Simulation summary

DFT-r2SCAN run on La4Rh2Au (I-42d) finished: interband ε2 (0.5 eV) = 71, interband ε2 (0.75 eV) = 50, interband ε2 (1 eV) = 43, interband ε2 (1.25 eV) = 30, interband ε2 (1.5 eV) = 23, interband ε2 (2 eV) = 19
DFT-r2SCAN run on ordered Ba₀.₇₅Sr₀.₂₅ (P4/mmm, No. 123) finished: interband ε2 (3 eV) = 2.8, interband ε2 (5 eV) = 1.5
DFT-r2SCAN run on Ag₄MgCa₅ (P4/mmm, No. 123) finished: interband ε2 (0.5 eV) = 30, interband ε2 (0.75 eV) = 8.2, interband ε2 (1 eV) = 4.6, interband ε2 (1.25 eV) = 4.4, interband ε2 (1.5 eV) = 5.7, interband ε2 (2 eV) = 6.4
DFT-r2SCAN run on molybdenum monoboride (MoB) (I4₁/amd, No. 141) finished: interband ε2 (3 eV) = 12, interband ε2 (5 eV) = 19
DFT-r2SCAN run on Ga₂IrRh (P4/mmm, No. 123) finished: interband ε2 (3 eV) = 13, interband ε2 (5 eV) = 5.7
r2SCAN+rVV10 run on Y₄LaTe₅ (Immm, No. 71) finished: interband ε2 (3 eV) = 1.7, interband ε2 (5 eV) = 9.0
DFT-r2SCAN run on Ti2Cr (I4/mmm) finished: interband ε2 (3 eV) = 17, interband ε2 (5 eV) = 7.5
DFT-r2SCAN run on Zr₃HfC₂S₂ (P3m1, No. 156) finished: interband ε2 (3 eV) = 8.6, interband ε2 (5 eV) = 8.5
DFT-r2SCAN run on Hf6MnIr5 (Immm) finished: interband ε2 (0.5 eV) = 95, interband ε2 (0.75 eV) = 73, interband ε2 (1 eV) = 39, interband ε2 (1.25 eV) = 24, interband ε2 (1.5 eV) = 20, interband ε2 (2 eV) = 15
DFT-r2SCAN run on RhZrGe (Pnma, No. 62) finished: interband ε2 (0.5 eV) = 25, interband ε2 (0.75 eV) = 18, interband ε2 (1 eV) = 30, interband ε2 (1.25 eV) = 31, interband ε2 (1.5 eV) = 25, interband ε2 (2 eV) = 20
DFT-r2SCAN run on Al₆PdZr₂ (P3̄m1, No. 164) finished: interband ε2 (3 eV) = 19, interband ε2 (5 eV) = 11
DFT-r2SCAN run on molybdenum mononitride (MoN) (Pm3̄m, No. 221) finished: interband ε2 (0.5 eV) = 5.9, interband ε2 (0.75 eV) = 8.6, interband ε2 (1 eV) = 11, interband ε2 (1.25 eV) = 15, interband ε2 (1.5 eV) = 29, interband ε2 (2 eV) = 25